First-principles data

r²SCAN run on IrRu2Y3 (space group P4/mmm, No. 123) finished: field gradient Vzz (Ir) = -6.10 ×10²¹ V/m², field gradient's asymmetry (Ir) = 0.00, quadrupole coupling size (Ir) = 120 MHz, highest NQR line (Ir) = 60.2 MHz
r2SCAN with HSE06 band edges run on PtSn4 on CdS(0001) (remark: this method failed its lab check) finished: electron barrier = -0.09 eV